Calculated properties

| formula | case | functional | remark | Hf 4f7/2 binding energy (referenced to the vacuum level of the adsorbate-free surface, calibrated to one measured line) [eV] |
|---|---|---|---|---|
| bare (001) surface of monoclinic HfO2 | surface Hf atom (bonded to 5 O, and to O of the adsorbate; 0.8 Å below the adsorbate-free surface's top heavy atom; one of 2 alike) beside intact adsorbed Si(OEt)4, 0.95 nm⁻² coverage | r²SCAN ΔSCF on r²SCAN+rVV10 geometries | its lab check passed, but had no case like this; the surface is metastable, as it has a lower form; partly dissociated, with a bond stretched by over 18%; its calibration, in a metal, may not carry over; at best metastable, as a reacted form is lower; less sure for a transition metal in a compound | 22.13 |